According to rVV10, the point defect As_Sn (6-fold site) in Sn3F8 (space group P21/c) (1 out of 12) (remark: doubtful: the cell isn't fully relaxed) has a net magnetic moment of the simulation cell (spin only) of 1 μB and a largest local magnetic moment (spin contribution) of 0.214 μB.